Relaxed structures from a DFT study of Ni(CO)4 adsorbed on Ni-terminated δ-Ni2Si(100) (axes b < a < c) precovered with 4.8 I per nm²

They can include metastable forms and reference structures, such as a clean host or a free molecule. Learned potentials proposed many of the starting structures, and made any amorphous part.

A slab (C4I5Ni49O4Si24), relaxed in rev-vdW-DF2 with the first 32 atoms held:
86
Lattice="10.2355 0 0 -0.551 10.2207 0 0 0 27.5" pbc="T T F"
Ni 0.311 1.679 6
Ni 7.85 4.234 6
Ni 5.154 6.789 6
Ni 2.457 9.344 6
Ni 4.737 0.949 6.646
Ni 2.041 3.504 6.646
Ni 9.58 6.059 6.646
Ni 6.883 8.614 6.646
Si 9.008 0.055 6.872
Si 6.311 2.61 6.872
Si 3.615 5.165 6.872
Si 0.918 7.72 6.872
Si 2.542 1.332 7.232
Si -0.155 3.887 7.232
Si 7.384 6.443 7.232
Si 4.687 8.998 7.232
Ni 8.507 2.226 7.459
Ni 5.81 4.782 7.459
Ni 3.114 7.337 7.459
Ni 0.417 9.892 7.459
Ni 6.777 0.401 8.104
Ni 4.081 2.956 8.104
Ni 1.384 5.511 8.104
Ni 8.923 8.067 8.104
Ni 0.762 2.154 8.508
Ni 8.3 4.709 8.508
Ni 5.604 7.264 8.508
Ni 2.907 9.819 8.508
Ni 9.268 0.329 9.154
Ni 6.571 2.884 9.154
Ni 3.874 5.439 9.154
Ni 1.178 7.994 9.154
Si 4.988 1.228 9.281
Si 9.837 6.33 9.308
Si 7.144 8.875 9.294
Si 2.298 3.787 9.395
Si 8.745 2.488 9.76
Si 6.022 5.026 9.794
Si 3.359 7.557 9.776
Si 0.668 10.147 9.767
Ni 2.787 1.604 9.892
Ni 0.076 4.145 9.918
Ni 7.621 6.692 9.899
Ni 4.943 9.266 9.863
Ni 7.238 0.855 10.596
Ni 4.451 3.447 10.631
Ni 1.805 5.89 10.576
Ni 9.377 8.525 10.563
Ni 0.301 1.689 11.027
Ni 5.246 6.853 11.045
Ni 2.512 9.355 11.005
Ni 7.835 4.222 11.072
Ni 4.755 0.922 11.51
Ni 9.473 6.072 11.533
Ni 6.909 8.634 11.542
Ni 1.964 3.451 11.665
Si 9.002 0.026 11.992
Si 6.271 2.568 11.961
Si 0.897 7.677 11.965
Si 2.584 1.291 12.164
Si 9.98 3.871 12.203
Ni 3.11 7.246 12.201
Si 4.662 8.95 12.151
Ni 5.717 4.78 12.35
Si 7.325 6.468 12.262
Ni 0.459 9.902 12.345
Si 3.446 5.018 12.374
Ni 8.475 2.182 12.463
Ni 1.194 5.555 12.952
Ni 8.992 8.162 13.024
Ni 6.661 0.388 13.062
Ni 4.098 2.785 13.138
Ni 2.304 3.915 14.558
C 0.666 5.723 14.624
I 4.541 9.229 14.727
I 8.225 1.358 14.847
C 3.441 2.346 14.814
I 5.951 4.128 14.769
I 0.511 9.369 14.78
I 7.616 7.224 14.872
C 1.053 3.122 15.608
O 3.572 1.641 15.739
C 3.105 5.117 15.682
O 0.232 5.949 15.674
O 0.479 2.746 16.528
O 3.36 5.89 16.492

A slab (C4I5Ni49O4Si24), relaxed in rev-vdW-DF2 with the first 32 atoms held:
86
Lattice="10.2355 0 0 -0.551 10.2207 0 0 0 27.5" pbc="T T F"
Ni 0.311 1.679 6
Ni 7.85 4.234 6
Ni 5.154 6.789 6
Ni 2.457 9.344 6
Ni 4.737 0.949 6.646
Ni 2.041 3.504 6.646
Ni 9.58 6.059 6.646
Ni 6.883 8.614 6.646
Si 9.008 0.055 6.872
Si 6.311 2.61 6.872
Si 3.615 5.165 6.872
Si 0.918 7.72 6.872
Si 2.542 1.332 7.232
Si -0.155 3.887 7.232
Si 7.384 6.443 7.232
Si 4.687 8.998 7.232
Ni 8.507 2.226 7.459
Ni 5.81 4.782 7.459
Ni 3.114 7.337 7.459
Ni 0.417 9.892 7.459
Ni 6.777 0.401 8.104
Ni 4.081 2.956 8.104
Ni 1.384 5.511 8.104
Ni 8.923 8.067 8.104
Ni 0.762 2.154 8.508
Ni 8.3 4.709 8.508
Ni 5.604 7.264 8.508
Ni 2.907 9.819 8.508
Ni 9.268 0.329 9.154
Ni 6.571 2.884 9.154
Ni 3.874 5.439 9.154
Ni 1.178 7.994 9.154
Si 4.989 1.227 9.289
Si 9.837 6.331 9.312
Si 7.144 8.875 9.295
Si 2.298 3.786 9.38
Si 8.744 2.487 9.76
Si 6.025 5.028 9.791
Si 3.36 7.563 9.774
Si 0.667 10.147 9.769
Ni 2.788 1.603 9.889
Ni 0.077 4.145 9.915
Ni 7.622 6.692 9.903
Ni 4.944 9.267 9.868
Ni 7.236 0.856 10.597
Ni 4.459 3.443 10.629
Ni 1.803 5.898 10.565
Ni 9.38 8.523 10.566
Ni 0.301 1.69 11.029
Ni 5.241 6.847 11.05
Ni 2.513 9.364 11.006
Ni 7.838 4.224 11.07
Ni 4.753 0.931 11.525
Ni 9.48 6.069 11.541
Ni 6.907 8.631 11.542
Ni 1.972 3.453 11.64
Si 8.999 0.024 11.993
Si 6.271 2.568 11.97
Si 0.89 7.671 11.988
Si 2.576 1.294 12.162
Si 9.985 3.872 12.2
Ni 3.104 7.261 12.196
Si 4.665 8.956 12.158
Ni 5.725 4.775 12.349
Si 3.462 5.039 12.311
Si 7.329 6.467 12.266
Ni 0.456 9.9 12.344
Ni 8.477 2.185 12.461
Ni 1.221 5.536 12.937
Ni 8.988 8.162 13.028
Ni 6.68 0.386 13.064
Ni 4.052 2.821 13.148
Ni 2.258 3.958 14.642
C 0.762 5.662 14.642
I 4.572 9.241 14.737
I 8.241 1.373 14.849
C 3.393 2.364 14.818
I 5.921 4.107 14.765
I 0.508 9.362 14.779
I 7.641 7.183 14.878
O 3.53 1.633 15.723
C 1.032 3.126 15.691
O 0.291 5.982 15.655
C 3.134 5.112 15.767
O 0.474 2.73 16.612
O 3.415 5.868 16.584

A slab (C4I5Ni49O4Si24), relaxed in rev-vdW-DF2 with the first 32 atoms held:
86
Lattice="10.2355 0 0 -0.551 10.2207 0 0 0 27.5" pbc="T T F"
Ni 0.311 1.679 6
Ni 7.85 4.234 6
Ni 5.154 6.789 6
Ni 2.457 9.344 6
Ni 4.737 0.949 6.646
Ni 2.041 3.504 6.646
Ni 9.58 6.059 6.646
Ni 6.883 8.614 6.646
Si 9.008 0.055 6.872
Si 6.311 2.61 6.872
Si 3.615 5.165 6.872
Si 0.918 7.72 6.872
Si 2.542 1.332 7.232
Si -0.155 3.887 7.232
Si 7.384 6.443 7.232
Si 4.687 8.998 7.232
Ni 8.507 2.226 7.459
Ni 5.81 4.782 7.459
Ni 3.114 7.337 7.459
Ni 0.417 9.892 7.459
Ni 6.777 0.401 8.104
Ni 4.081 2.956 8.104
Ni 1.384 5.511 8.104
Ni 8.923 8.067 8.104
Ni 0.762 2.154 8.508
Ni 8.3 4.709 8.508
Ni 5.604 7.264 8.508
Ni 2.907 9.819 8.508
Ni 9.268 0.329 9.154
Ni 6.571 2.884 9.154
Ni 3.874 5.439 9.154
Ni 1.178 7.994 9.154
Si 4.987 1.228 9.306
Si 2.294 3.783 9.34
Si 9.843 6.323 9.316
Si 7.139 8.883 9.289
Si 3.36 7.609 9.721
Si 8.758 2.475 9.772
Si 6.036 5.033 9.797
Si 0.667 10.133 9.783
Ni 2.776 1.596 9.906
Ni 7.626 6.691 9.882
Ni 4.923 9.262 9.895
Ni 0.096 4.147 9.95
Ni 9.358 8.513 10.535
Ni 7.186 0.842 10.552
Ni 4.499 3.421 10.593
Ni 1.875 6.018 10.635
Ni 0.384 1.693 11.027
Ni 7.874 4.267 11.005
Ni 5.075 6.782 11.065
Ni 2.441 9.268 11.135
Ni 4.638 0.942 11.528
Ni 9.551 6.033 11.547
Ni 6.816 8.54 11.5
Ni 2.037 3.503 11.596
Si 6.245 2.513 12.019
Si 8.347 10.171 12.006
Si 3.541 5.152 12.137
Si 0.896 7.66 12.114
Ni 8.485 2.169 12.219
Si 7.351 6.398 12.195
Si 4.64 8.999 12.188
Si 2.465 1.3 12.257
Si -0.136 3.899 12.321
Ni 5.795 4.74 12.36
Ni 0.332 9.842 12.398
Ni 3.189 7.343 12.741
Ni 6.693 0.335 12.907
Ni 8.841 8.007 12.902
Ni 1.314 5.579 13.039
Ni 4.079 2.974 13.065
C 4.142 7.247 14.374
I 9.199 2.771 14.559
I 5.709 4.122 14.786
C 0.662 5.829 14.769
I 9.679 9.286 14.839
I 2.795 1.734 14.866
O 5.19 7.356 14.879
Ni 2.457 6.584 15.06
I 6.408 0.24 15.325
O -0.245 5.737 15.498
C 2.149 8.013 16.136
C 2.976 5.323 16.256
O 2.219 8.792 16.978
O 3.085 4.667 17.192

A slab (C4I5Ni49O4Si24), relaxed in rev-vdW-DF2 with the first 32 atoms held:
86
Lattice="10.2355 0 0 -0.551 10.2207 0 0 0 27.5" pbc="T T F"
Ni 0.311 1.679 6
Ni 7.85 4.234 6
Ni 5.154 6.789 6
Ni 2.457 9.344 6
Ni 4.737 0.949 6.646
Ni 2.041 3.504 6.646
Ni 9.58 6.059 6.646
Ni 6.883 8.614 6.646
Si 9.008 0.055 6.872
Si 6.311 2.61 6.872
Si 3.615 5.165 6.872
Si 0.918 7.72 6.872
Si 2.542 1.332 7.232
Si -0.155 3.887 7.232
Si 7.384 6.443 7.232
Si 4.687 8.998 7.232
Ni 8.507 2.226 7.459
Ni 5.81 4.782 7.459
Ni 3.114 7.337 7.459
Ni 0.417 9.892 7.459
Ni 6.777 0.401 8.104
Ni 4.081 2.956 8.104
Ni 1.384 5.511 8.104
Ni 8.923 8.067 8.104
Ni 0.762 2.154 8.508
Ni 8.3 4.709 8.508
Ni 5.604 7.264 8.508
Ni 2.907 9.819 8.508
Ni 9.268 0.329 9.154
Ni 6.571 2.884 9.154
Ni 3.874 5.439 9.154
Ni 1.178 7.994 9.154
Si 7.131 8.883 9.234
Si 4.988 1.229 9.344
Si 2.31 3.774 9.327
Si 9.85 6.331 9.312
Si 3.351 7.608 9.698
Si 8.768 2.484 9.76
Si 6.025 5.049 9.801
Ni 7.632 6.698 9.849
Si 0.673 10.132 9.781
Ni 2.789 1.583 9.935
Ni 0.116 4.163 9.896
Ni 4.921 9.26 9.896
Ni 7.18 0.88 10.57
Ni 4.498 3.419 10.591
Ni 9.383 8.481 10.574
Ni 1.873 6.022 10.656
Ni 0.363 1.707 11.048
Ni 7.861 4.218 11.018
Ni 4.996 6.803 11.117
Ni 2.469 9.272 11.106
Ni 6.835 8.57 11.422
Ni 4.711 0.907 11.612
Ni 2.072 3.481 11.565
Ni 9.518 6.043 11.552
Si 8.983 0.018 11.832
Si 6.266 2.54 11.989
Si 7.329 6.399 12.117
Si 0.839 7.613 12.142
Si -0.18 3.841 12.16
Si 3.513 5.175 12.204
Si 4.622 8.938 12.188
Si 2.526 1.31 12.29
Ni 5.781 4.769 12.325
Ni 0.387 9.839 12.322
Ni 8.492 2.185 12.364
Ni 3.038 7.373 12.841
Ni 6.856 0.19 13.038
Ni 1.264 5.422 13.001
Ni 8.68 8.088 13.031
Ni 4.144 2.998 13.062
C 3.185 7.966 14.628
I 6.664 8.361 14.619
C 0.753 5.01 14.716
I -0.08 9.387 14.748
I 8.052 1.801 14.779
I 5.718 4.524 14.787
I 2.917 1.886 14.941
Ni 2.176 6.366 15.11
O 3.543 8.863 15.291
O 0.054 4.414 15.441
C 3.184 5.397 16.287
C 1.167 7.117 16.418
O 3.477 4.946 17.305
O 0.672 7.351 17.428

A slab (C4I5Ni49O4Si24), relaxed in rev-vdW-DF2 with the first 32 atoms held:
86
Lattice="10.2355 0 0 -0.551 10.2207 0 0 0 27.5" pbc="T T F"
Ni 0.311 1.679 6
Ni 7.85 4.234 6
Ni 5.154 6.789 6
Ni 2.457 9.344 6
Ni 4.737 0.949 6.646
Ni 2.041 3.504 6.646
Ni 9.58 6.059 6.646
Ni 6.883 8.614 6.646
Si 9.008 0.055 6.872
Si 6.311 2.61 6.872
Si 3.615 5.165 6.872
Si 0.918 7.72 6.872
Si 2.542 1.332 7.232
Si -0.155 3.887 7.232
Si 7.384 6.443 7.232
Si 4.687 8.998 7.232
Ni 8.507 2.226 7.459
Ni 5.81 4.782 7.459
Ni 3.114 7.337 7.459
Ni 0.417 9.892 7.459
Ni 6.777 0.401 8.104
Ni 4.081 2.956 8.104
Ni 1.384 5.511 8.104
Ni 8.923 8.067 8.104
Ni 0.762 2.154 8.508
Ni 8.3 4.709 8.508
Ni 5.604 7.264 8.508
Ni 2.907 9.819 8.508
Ni 9.268 0.329 9.154
Ni 6.571 2.884 9.154
Ni 3.874 5.439 9.154
Ni 1.178 7.994 9.154
Si 2.302 3.779 9.267
Si 7.135 8.88 9.308
Si 4.999 1.221 9.357
Si 9.837 6.336 9.361
Si 8.748 2.495 9.752
Si 6.058 5.036 9.752
Si 3.354 7.598 9.752
Si 0.671 10.146 9.753
Ni 2.801 1.605 9.875
Ni 0.105 4.162 9.872
Ni 7.631 6.698 9.901
Ni 4.93 9.259 9.902
Ni 7.201 0.848 10.572
Ni 4.533 3.427 10.625
Ni 1.829 5.99 10.627
Ni 9.343 8.51 10.572
Ni 0.353 1.727 11.03
Ni 5.138 6.774 11.033
Ni 7.896 4.303 11.051
Ni 2.524 9.391 11.053
Ni 2.072 3.535 11.495
Ni 4.774 0.968 11.64
Ni 9.597 6.099 11.647
Ni 6.853 8.581 11.569
Si 8.981 0.03 11.847
Si 6.343 2.624 11.878
Si 0.931 7.755 11.883
Si 3.596 5.145 12.008
Si 2.509 1.333 12.13
Si -0.149 3.857 12.123
Si 7.33 6.444 12.182
Si 4.691 8.943 12.182
Ni 8.518 2.214 12.325
Ni 0.398 9.904 12.31
Ni 5.798 4.758 12.432
Ni 3.09 7.323 12.435
Ni 6.908 0.394 13.109
Ni 8.912 8.211 13.119
Ni 3.908 2.917 13.174
Ni 1.357 5.333 13.175
C 8.107 1.28 14.312
C -0.505 9.431 14.342
I 4.757 0.726 14.579
I 9.357 6.065 14.573
I 1.82 3.269 14.736
O 8.384 2.347 14.76
O 0.528 9.741 14.838
I 5.583 4.39 14.872
I 2.745 7.082 14.875
Ni 7.886 9.695 14.979
C 6.679 8.383 15.322
O 5.944 7.595 15.719
C 8.904 0.02 16.623
O 9.189 0.378 17.674

A slab (C4I5Ni49O4Si24), relaxed in rev-vdW-DF2 with the first 32 atoms held:
86
Lattice="10.2355 0 0 -0.551 10.2207 0 0 0 27.5" pbc="T T F"
Ni 0.311 1.679 6
Ni 7.85 4.234 6
Ni 5.154 6.789 6
Ni 2.457 9.344 6
Ni 4.737 0.949 6.646
Ni 2.041 3.504 6.646
Ni 9.58 6.059 6.646
Ni 6.883 8.614 6.646
Si 9.008 0.055 6.872
Si 6.311 2.61 6.872
Si 3.615 5.165 6.872
Si 0.918 7.72 6.872
Si 2.542 1.332 7.232
Si -0.155 3.887 7.232
Si 7.384 6.443 7.232
Si 4.687 8.998 7.232
Ni 8.507 2.226 7.459
Ni 5.81 4.782 7.459
Ni 3.114 7.337 7.459
Ni 0.417 9.892 7.459
Ni 6.777 0.401 8.104
Ni 4.081 2.956 8.104
Ni 1.384 5.511 8.104
Ni 8.923 8.067 8.104
Ni 0.762 2.154 8.508
Ni 8.3 4.709 8.508
Ni 5.604 7.264 8.508
Ni 2.907 9.819 8.508
Ni 9.268 0.329 9.154
Ni 6.571 2.884 9.154
Ni 3.874 5.439 9.154
Ni 1.178 7.994 9.154
Si 5.001 1.207 9.303
Si 2.298 3.778 9.333
Si 9.824 6.336 9.302
Si 7.134 8.879 9.366
Si 8.746 2.467 9.781
Si 6.039 5.024 9.77
Si 3.343 7.579 9.769
Si 0.645 10.143 9.782
Ni 2.79 1.596 9.885
Ni 0.094 4.149 9.893
Ni 7.613 6.686 9.945
Ni 4.918 9.239 9.947
Ni 7.223 0.803 10.547
Ni 9.301 8.531 10.546
Ni 4.515 3.398 10.612
Ni 1.804 5.973 10.615
Ni 0.394 1.766 11.044
Ni 7.881 4.282 11.027
Ni 5.197 6.836 10.995
Ni 2.506 9.376 11.031
Ni 4.715 0.919 11.525
Ni 9.55 6.036 11.523
Ni 2.057 3.528 11.593
Ni 6.861 8.591 11.636
Si 6.294 2.56 11.988
Si 3.603 5.154 11.96
Si 0.871 7.7 11.994
Si 2.528 1.286 12.165
Ni 8.512 2.182 12.211
Si -0.208 3.871 12.181
Ni 0.374 9.894 12.207
Ni 5.777 4.74 12.3
Si 7.35 6.469 12.313
Ni 3.076 7.301 12.311
Si 4.717 8.963 12.315
Si 8.37 10.183 12.297
Ni 8.971 8.012 12.948
Ni 6.719 0.447 12.951
Ni 4.043 2.794 13.081
Ni 1.216 5.473 13.083
I 2.369 3.863 14.737
I 6.476 5.31 14.654
I 3.67 7.969 14.669
I 5.443 1.458 14.876
I -0.186 6.804 14.883
O 1.745 0.257 15.337
C 0.805 0.358 15.987
O 6.951 8.796 16.399
C 7.753 9.585 16.623
O 8.703 3.378 16.787
C 9.016 2.278 16.867
Ni 9.591 0.569 17.044
C 10.076 0.29 18.765
O 0.157 0.109 19.852

A slab (C4I5Ni49O4Si24), relaxed in rev-vdW-DF2 with the first 32 atoms held:
86
Lattice="10.2355 0 0 -0.551 10.2207 0 0 0 27.5" pbc="T T F"
Ni 0.311 1.679 6
Ni 7.85 4.234 6
Ni 5.154 6.789 6
Ni 2.457 9.344 6
Ni 4.737 0.949 6.646
Ni 2.041 3.504 6.646
Ni 9.58 6.059 6.646
Ni 6.883 8.614 6.646
Si 9.008 0.055 6.872
Si 6.311 2.61 6.872
Si 3.615 5.165 6.872
Si 0.918 7.72 6.872
Si 2.542 1.332 7.232
Si -0.155 3.887 7.232
Si 7.384 6.443 7.232
Si 4.687 8.998 7.232
Ni 8.507 2.226 7.459
Ni 5.81 4.782 7.459
Ni 3.114 7.337 7.459
Ni 0.417 9.892 7.459
Ni 6.777 0.401 8.104
Ni 4.081 2.956 8.104
Ni 1.384 5.511 8.104
Ni 8.923 8.067 8.104
Ni 0.762 2.154 8.508
Ni 8.3 4.709 8.508
Ni 5.604 7.264 8.508
Ni 2.907 9.819 8.508
Ni 9.268 0.329 9.154
Ni 6.571 2.884 9.154
Ni 3.874 5.439 9.154
Ni 1.178 7.994 9.154
Si 2.304 3.782 9.332
Si 7.126 8.871 9.251
Si 5.005 1.218 9.351
Si 9.834 6.341 9.351
Si 8.756 2.5 9.726
Si 0.677 10.155 9.725
Si 6.052 5.017 9.775
Si 3.336 7.591 9.775
Ni 2.801 1.599 9.886
Ni 0.098 4.161 9.886
Ni 7.629 6.692 9.921
Ni 4.924 9.256 9.921
Ni 7.228 0.916 10.614
Ni 4.528 3.38 10.619
Ni 1.783 5.981 10.619
Ni 9.414 8.543 10.613
Ni 0.341 1.71 10.985
Ni 5.168 6.804 10.99
Ni 7.893 4.218 11.067
Ni 2.439 9.386 11.067
Ni 6.849 8.578 11.468
Ni 4.8 0.876 11.613
Ni 2.027 3.49 11.581
Ni 9.504 6.117 11.614
Si 8.998 0.044 11.81
Si 6.328 2.561 12.046
Si 3.579 5.128 11.951
Si 0.868 7.735 12.046
Si 2.553 1.279 12.132
Si -0.209 3.895 12.132
Si 7.285 6.441 12.248
Si 4.691 8.898 12.247
Ni 5.759 4.725 12.323
Ni 3.059 7.283 12.323
Ni 8.555 2.185 12.527
Ni 0.374 9.938 12.527
Ni 6.918 0.118 13.084
Ni 4.03 2.798 13.069
Ni 1.229 5.452 13.069
Ni 8.634 8.192 13.083
Ni 9.326 0.39 14.221
C 1.121 0.05 14.316
C 8.874 2.398 14.316
C 7.312 9.068 14.302
I 2.3 3.778 14.717
I 6.297 5.284 14.694
I 3.585 7.851 14.696
I 5.309 1.314 14.764
I -0.323 6.65 14.763
O 1.818 0.051 15.255
O 8.837 3.097 15.254
O 6.864 8.594 15.293
C 9.302 0.364 16.025
O 9.282 0.339 17.167

A slab (I5Ni48Si24), relaxed in rev-vdW-DF2 with the first 32 atoms held:
77
Lattice="10.2355 0 0 -0.551 10.2207 0 0 0 27.5" pbc="T T F"
Ni 0.311 1.679 6
Ni 7.85 4.234 6
Ni 5.154 6.789 6
Ni 2.457 9.344 6
Ni 4.737 0.949 6.646
Ni 2.041 3.504 6.646
Ni 9.58 6.059 6.646
Ni 6.883 8.614 6.646
Si 9.008 0.055 6.872
Si 6.311 2.61 6.872
Si 3.615 5.165 6.872
Si 0.918 7.72 6.872
Si 2.542 1.332 7.232
Si -0.155 3.887 7.232
Si 7.384 6.443 7.232
Si 4.687 8.998 7.232
Ni 8.507 2.226 7.459
Ni 5.81 4.782 7.459
Ni 3.114 7.337 7.459
Ni 0.417 9.892 7.459
Ni 6.777 0.401 8.104
Ni 4.081 2.956 8.104
Ni 1.384 5.511 8.104
Ni 8.923 8.067 8.104
Ni 0.762 2.154 8.508
Ni 8.3 4.709 8.508
Ni 5.604 7.264 8.508
Ni 2.907 9.819 8.508
Ni 9.268 0.329 9.154
Ni 6.571 2.884 9.154
Ni 3.874 5.439 9.154
Ni 1.178 7.994 9.154
Si 5 1.208 9.302
Si 2.3 3.777 9.334
Si 9.824 6.335 9.302
Si 7.134 8.879 9.365
Si 8.746 2.469 9.78
Si 6.039 5.024 9.77
Si 3.344 7.578 9.769
Si 0.646 10.144 9.78
Ni 2.79 1.596 9.892
Ni 0.095 4.149 9.892
Ni 7.613 6.686 9.942
Ni 4.918 9.239 9.942
Ni 7.221 0.803 10.544
Ni 9.301 8.532 10.544
Ni 4.517 3.403 10.616
Ni 1.807 5.971 10.616
Ni 0.392 1.764 11.044
Ni 7.878 4.286 11.03
Ni 5.195 6.833 10.997
Ni 2.508 9.374 11.03
Ni 4.715 0.92 11.524
Ni 9.552 6.036 11.524
Ni 2.06 3.524 11.594
Ni 6.859 8.589 11.634
Si 6.291 2.563 11.989
Si 3.603 5.153 11.972
Si 0.872 7.697 11.989
Si 2.527 1.279 12.176
Ni 8.508 2.184 12.207
Si -0.207 3.87 12.176
Ni 0.375 9.89 12.207
Ni 5.779 4.745 12.315
Si 7.35 6.469 12.308
Ni 3.079 7.303 12.315
Si 4.716 8.965 12.308
Si 8.372 10.185 12.276
Ni 6.721 0.445 12.946
Ni 8.97 8.013 12.946
Ni 4.046 2.789 13.083
Ni 1.219 5.468 13.083
I 2.343 3.823 14.73
I 6.453 5.315 14.68
I 3.612 8.007 14.68
I 5.465 1.453 14.877
I -0.191 6.813 14.877
